Simulation summary

| formula | symmetry | method | magnetic moment [μ_B/atom] |
|---|---|---|---|
| cubic Nb-W compound Nb₃W₅ | Im-3m | DFT (r2SCAN) | 0.00 |